Computed values

Formula & Space group & System & Theory & Remark & Result \\
\hline
titanium iridium cobalt germanide TiIrCoGe & No. 119 & +2% strain along [001], no Poisson relaxation & PET-OMat-S (machine-learned potential) & without LO-TO splitting & ω$_{max}$(Γ) 270 cm^-1 \\
KLiI2 & Cmcm & - & HSE06 & - & theoretical band gap E$_{g}$ 4.83 eV \\
Hf$_{2}$TiRh$_{9}$ intermetallic & No. 164 & - & GAM & - & atomic volume 15.2 Å³ per atom \\
RhAl3S6 & R-3 & +1.6% uniaxial strain along [0001], other dimensions held & PBEsol & - & energy difference ΔE with respect to the unstrained lattice 1.656 meV per atom; longitudinal stress in uniaxial tension (+) or compression (−) 1.935 GPa \\